Calculated properties

## TaNbAsP3 (Cm)
MACE-MPA-0 (machine-learned potential) results
lowest optical-branch frequency at the BZ center (negative for an imaginary mode): 117.8 cm^-1

## Cs2KCl3 (P-3m1)
r²SCAN results
lowest optical-branch frequency at the BZ center (negative for an imaginary mode): 43.69 cm^-1

## HfRhBi (F-43m)
LDA results
lowest optical-branch frequency at the BZ center (negative for an imaginary mode): 139.9 cm^-1

## Li4ZrS4 (I-42m)
optB88-vdW results
lowest optical-branch frequency at the BZ center (negative for an imaginary mode): 116.8 cm^-1

## InGa5Bi6 (P3m1), on the lattice of InGa5Sb6
MACE-MPA-0+D3(BJ) (machine-learned potential) results
lowest optical-branch frequency at the BZ center (negative for an imaginary mode): 11.99 cm^-1

## Ba2 Cu1 Ge6 Ni1 (Amm2, No. 38), at a pressure of 2 GPa
PBEsol results
lowest optical-branch frequency at the BZ center (negative for an imaginary mode): 82.71 cm^-1

## N2 Sr1 Ta1 (R-3m, No. 166), at the lattice parameters of CaTaN2
HSE06 results
lowest optical-branch frequency at the BZ center (negative for an imaginary mode): 144.2 cm^-1

## La6 S1 Sb3 Se2 (C2/m, No. 12), under uniaxial strain of +1.5% in the [010] direction
r²SCAN results
lowest optical-branch frequency at the BZ center (negative for an imaginary mode): 59.12 cm^-1